Formula, Symmetry, Theory, Remark, Result
orthorhombic Cr3CoB3, Cmcm, r2SCAN, -, C44 212 GPa; C55 251 GPa; C66 228 GPa
rhombohedral AlSiSe, R-3m, r²SCAN+rVV10, -, hydrostatic pressure coefficient of the energy gap -126 meV/GPa; calculated dE_g/d ln V 4.26 eV; calculated hydrostatic deformation potential of the lowest direct gap (dE/d ln V) -0.24 eV; hydrostatic bulk modulus 33.7 GPa
monoclinic Tl3CrNp2S6, C2/m, r2SCAN, -, atomic volume 25 Å³/atom
tetragonal Mg5RhPt4, P4/mmm, r2SCAN, elastically unstable, C11 98.2 GPa; C12 179 GPa; C13 111 GPa; C33 204 GPa; C44 83.8 GPa; C66 89.3 GPa
hexagonal YCuSi, P-6m2, r2SCAN, "metallic, and in good metals electrons carry most of the heat", Wiedemann–Franz estimate of the electron thermal conductivity in PBEsol at 300 K 23 W m⁻¹ K⁻¹; Pugh's ratio B/G 1.75; v_l 5.84 km s⁻¹; sound velocity v_T (shear mode) 3.33 km s⁻¹; Debye sound velocity v_D 3.70 km s⁻¹; Debye temperature θ_D 414 K; minimum lattice contribution to the thermal conductivity 0.98 W m⁻¹ K⁻¹
rhombohedral HfZr3S8, R-3m, r²SCAN+rVV10 shifted to the HSE06 gap, -, calculated absorption onset energy minus bandgap 0.91 eV; direct-transition absorption onset at α = 10 × 10⁴ cm⁻¹ 2.66 eV; direct contribution to the absorption coefficient at 589 nm 0.22 per μm; ideal solar cell efficiency for a 0.5 μm thick absorber with direct absorption only 10.8 %
NbIr3Ga2, P4/mmm, r2SCAN, -, ρλ figure of merit along the worst transport axis 14.4 ×10⁻¹⁶ Ω m²
tetragonal Ni6SnTeSe, I4mm, r2SCAN, -, total spin moment M_spin with spin–orbit coupling (SOC) 0.61 μB per formula unit
rhombohedral Mg3HfCo8, R3m, r2SCAN, -, Hf 5d PDOS per atom integrated over occupied states 3.4; mean energy of the filled hafnium 5d states measured from the Fermi level -2.71 eV; Co 3d PDOS per atom integrated over occupied states 7.8; mean energy of the filled cobalt 3d states measured from the Fermi level -2.73 eV
alpha′-gallium(III) sulfide, Cc, r2SCAN, -, valence-band hole effective mass at an angle of 8° to the reciprocal axis c* 0.53 m_e; hole effective mass along the b axis 4.6 m_e; m_h* (8° from a) 6.7 m_e
Cs3Rb2CuSb2, R-3m, r²SCAN+rVV10, -, ab-plane effective electron mass 0.24 m_e; electron effective mass along c 0.25 m_e
hexagonal Hf4GaPN2, P-6m2, r2SCAN, -, P 3p PDOS per atom integrated over occupied states 3.7; mean energy of the filled phosphorus 3p states measured from the Fermi level -3.93 eV; N 2p PDOS per atom integrated over occupied states 4.0; mean energy of the filled nitrogen 2p states measured from the Fermi level -5.87 eV
BaS3, Aea2, r²SCAN+rVV10, -, splitting of the top two valence bands 0.84 eV
orthorhombic TaW3Mo8, Immm, r2SCAN, -, DOS at E_F 0.47 per eV per atom
Ag2Au9Al4, P-3m1, r2SCAN, -, calculated energy gap 0.0 eV
monoclinic Rb2AuH3, C2/c, r2SCAN, -, electron effective mass m* 0.50 m_e
monoclinic MgIr2Zn, C2/m, r2SCAN, -, "plasma energy 5.29 eV; square root of the mean-square Fermi velocity 6.58 ×10⁵ m/s; product of electrical resistivity ρ and carrier mean free path λ 11.8 ×10⁻¹⁶ Ω m²; ħω_p,min 4.16 eV; largest intraband plasma frequency 5.99 eV; resistivity scaling figure of merit ρλ for the best axis 9.55 ×10⁻¹⁶ Ω m²"
orthorhombic Rb5Te2I2, Cmce, r²SCAN+rVV10, -, atomic volume 45 Å³/atom
LaPtPO, P4/nmm, r2SCAN, -, La-site V_zz 8.96 ×10²¹ V/m²; EFG asymmetry parameter η at the La site 0.00; magnitude of the La quadrupole coupling constant 44.6 MHz; highest pure quadrupole resonance frequency of lanthanum 9.56 MHz; P-site V_zz -1.58 ×10²¹ V/m²; EFG asymmetry parameter η at the P site 0.00
MnNiRhAl, F-43m, r2SCAN, -, magnetization 1.12 T; spin polarization P at the Fermi energy 45 %
CsK3Au4, R-3m, r2SCAN, -, atomic volume 33 Å³/atom
cubic HfNbMo2, Fm-3m, r2SCAN, -, DOS at E_F with SOC 1.14 per eV per atom
Mn3CoNi12, P4/mmm, r2SCAN, -, calculated energy gap 0.0 eV
tetragonal NiCuZn2, P4/mmm, r2SCAN, -, magnitude of the Cu quadrupole coupling constant 9.15 MHz; highest pure quadrupole resonance frequency of copper 4.58 MHz; Zn-site V_zz -0.91 ×10²¹ V/m²; EFG asymmetry parameter η at the Zn site 0.00; magnitude of the Zn quadrupole coupling constant 2.69 MHz; highest pure quadrupole resonance frequency of zinc 0.807 MHz